First-principles data

| crystal | system | functional | remark | result |
|---|---|---|---|---|
| amorphous Ga-Zn oxide (Ga:Zn = 1:2) | O atom (bonded to 2 Ga and 2 Zn; 3.71 Å from the defect) at an O vacancy (charge +2; the missing O was bonded to 1 Ga and 2 Zn; nearest metals Zn at 2.5 Å, Zn at 2.5 Å, Ga at 2.9 Å, Ga at 3.1 Å and Ga at 3.4 Å) | r2SCAN | such values missed their lab check; a learned potential made the glass; includes a lasting rearrangement of the glass; the sign means little, as η is near 1 | ¹⁷O quadrupolar coupling constant C_Q -2.74 MHz; η_Q 0.98 |
| zinc blende gallium phosphide | O_P defect, in the q = +1 charge state | HSE06 | - | on-site force constant of O along the softest direction 4.4 eV/Å²; O self-force constant in the principal direction of intermediate stiffness 10.9 eV/Å²; O self-force constant along the stiffest principal axis 10.9 eV/Å² |